{"formula": "BaAg2RuF8", "sg": "P2/m", "xc": "r2SCAN", "ΔHf [eV per atom]": -2.27}
{"formula": "MgTaIr2", "sg": "Pmmm", "xc": "r2SCAN", "ΔHf [eV per atom]": -0.62}
{"formula": "KSrRhCl6", "sg": "P-31c", "xc": "r2SCAN+rVV10", "ΔHf [eV per atom]": -1.85}
{"formula": "La5Pd2As", "sg": "I4/mcm", "xc": "r2SCAN", "ΔHf [eV per atom]": -0.80}
{"formula": "La₃Ag₉Zn₂", "sg": "Immm", "xc": "r2SCAN", "ΔHf [eV per atom]": -0.23}
{"formula": "NaGaPo₂", "sg": "I4/mcm", "xc": "r2SCAN+rVV10", "ΔHf [eV per atom]": -0.51}
{"formula": "Ba5ZrN4F2", "sg": "Amm2", "xc": "r2SCAN", "ΔHf [eV per atom]": -1.79}
{"formula": "CaCoAs₂O₇", "sg": "P2₁/c", "xc": "r2SCAN+U", "ΔHf [eV per atom]": -1.90}
{"formula": "LaNd3Al4O12", "sg": "R32", "xc": "r2SCAN", "ΔHf [eV per atom]": -3.58}
{"formula": "Ca₂AgWO₆", "sg": "P2₁/c", "xc": "r2SCAN", "ΔHf [eV per atom]": -2.36}
{"formula": "Zr2VN2", "sg": "C2/m", "xc": "r2SCAN", "ΔHf [eV per atom]": -1.52}
{"formula": "CmP₃O₉·3H₂O", "sg": "P6̄", "xc": "r2SCAN", "ΔHf [eV per atom]": -2.00}